Calculated properties

At the DFT-HSE06 level, Sr2(O2)F2 (C2/m) shows a calculated electronic band gap of 5.04 eV. According to r2SCAN+rVV10, HfSnO<sub>3</sub> (R-3, No. 148) has a stiffness coefficient c<sub>15</sub> of -3.8 GPa. At the r2SCAN+U level, Ba2PuTcO6 (Fm-3m) shows a formation energy from the elements of -2.94 eV atom⁻¹. According to DFT-r2SCAN, La<sub>3</sub>Ge<sub>4</sub> (Immm, No. 71) has a maximum ρλ over the transport axes of 45.2 ×10⁻¹⁶ Ω m².